Calculated properties

## MoN [Pnma], Ar in an interstitial position, Ar takes a site of N and pushes that atom out, under 1 bar of Ar, if no compound forms
DFT-r2SCAN results
remark: not checked against measurements; the defect's cell may have distorted, which slightly raises its energy; the small cell strains the interstitial, raising its energy
log10 of the solubility in Ar atoms per host atom (100 °C): -179.0
log10 of the solubility in Ar atoms per host atom (400 °C): -102.3
log10 of the solubility in Ar atoms per host atom (800 °C): -66.8